DFT results

Formula & Symmetry & Case & Functional & Remark & Result & measured \\
\hline
SnGe3Si2N8 & Pm & neutral Sn-on-Ge antisite (site 3 of 3), 28-atom cell & r2SCANh & - & calculated max. energy gap near E$_{F}$ 3.283 eV; calculated energy of the lowest unoccupied state relative to the highest occupied state 3.283 eV & - \\
Ga$_{2}$AlBN$_{4}$ & Pm, no. 6 & neutral vacancy on the B sublattice (VB), 32-atom cell & PBE0@PBE & - & calculated max. energy gap near E$_{F}$ 2.167 eV; calculated energy of the lowest unoccupied state relative to the highest occupied state 1.686 eV; total spin magnetic moment of the cell 2.999 Bohr magnetons; maximum atom-resolved spin moment 0.240 Bohr magnetons & - \\
antifluorite dirubidium telluride & Fm$\bar{3}$m, no. 225 & neutral vacancy on the Te sublattice (VTe), 24-atom cell & PBEsol & - & calculated max. energy gap near E$_{F}$ 1.336 eV; calculated energy of the lowest unoccupied state relative to the highest occupied state 0.467 eV & undoped Rb2Te (phase not stated): band gap = 3.3 eV \\
B$_{2}$Te$_{5}$ & I4/m & Zn-on-B substitution, 1 out of 8 & PBE & - & calculated max. energy gap near E$_{F}$ 0.862 eV; calculated energy of the lowest unoccupied state relative to the highest occupied state 0.000 eV & - \\
W2Mo2S3Se5 & P3m1 & neutral Mo-on-W antisite (site 1 of 2), 36-atom cell & GFN1-xTB (tight binding) & doubtful: it relaxed to a cell whose proportions differ from the given one's by over 8% & calculated max. energy gap near E$_{F}$ 0.827 eV; calculated energy of the lowest unoccupied state relative to the highest occupied state 0.827 eV & - \\
Cu2InGaO4 & P-3m1 & Ge substituting for In, 1 in 4 & PBE & - & calculated max. energy gap near E$_{F}$ 0.244 eV; calculated energy of the lowest unoccupied state relative to the highest occupied state 0.000 eV & - \\
InGa$_{3}$Se$_{2}$S$_{2}$ & P3m1, no. 156 & P substituting for Se (PSe) (site 1 of 2), 1 in 8 & vdW-DF & doubtful: the moment doesn't fit the electron count, so bands are partly filled on this k-mesh & calculated max. energy gap near E$_{F}$ 0.323 eV; calculated energy of the lowest unoccupied state relative to the highest occupied state 0.000 eV & - \\
GeSi$_{5}$N$_{8}$ & I$\bar{4}$, no. 82 & neutral vacancy on the N sublattice (VN) (next to 1 Ge and 2 Si), 28-atom cell & PBE+D3 & - & calculated max. energy gap near E$_{F}$ 1.152 eV; calculated energy of the lowest unoccupied state relative to the highest occupied state 0.345 eV & - \\
TaSbO5 & Amm2 & neutral Li interstitial, 28-atom cell & PBEsol & - & calculated max. energy gap near E$_{F}$ 1.236 eV; calculated energy of the lowest unoccupied state relative to the highest occupied state 0.000 eV & - \\
ScInSi$_{2}$O$_{7}$ & C2, no. 5 & - & B3LYP & - & calculated max. energy gap near E$_{F}$ 5.759 eV; calculated energy of the lowest unoccupied state relative to the highest occupied state 5.759 eV & - \\
WMo$_{3}$O$_{12}$ & Pm, no. 6 & N substituting for O (NO) (site 10 of 12), 8.33% N & HSEsol & doubtful: the step to a band edge, which was taken from another method's bands, may not hold here & calculated max. energy gap near E$_{F}$ 0.668 eV; calculated energy of the lowest unoccupied state relative to the highest occupied state 0.668 eV & - \\
Na$_{3}$Cl$_{2}$I & P$\bar{3}$m1, no. 164 & neutral H interstitial defect (H$_\text{i}$), under +2.4% of biaxial strain in the (0001) plane (on the ordered crystal's own axes), 24-atom cell & PBE0@PBE & - & calculated max. energy gap near E$_{F}$ 3.159 eV; calculated energy of the lowest unoccupied state relative to the highest occupied state 3.159 eV; total spin magnetic moment of the cell 1 Bohr magnetons; maximum atom-resolved spin moment 0.179 Bohr magnetons & - \\